Simulation summary

* amorphous InGaZnO4, O atom (bonded to 3 In and 1 Ga; 2.92 Å from the defect) at interstitial H (charge -1; as a hydroxyl; nearest metals Zn at 2.4 Å, Zn at 2.5 Å, Zn at 2.6 Å, In at 2.6 Å and Ga at 2.8 Å): r2SCAN (remark: such values missed their lab check; a learned potential made the glass; it may ionize in a larger cell; metals trap two of the electrons, and in HSE06 such forms are almost never as stable as charge +1) quadrupole coupling C_Q of ¹⁷O 1.86 MHz, field-gradient asymmetry η 0.32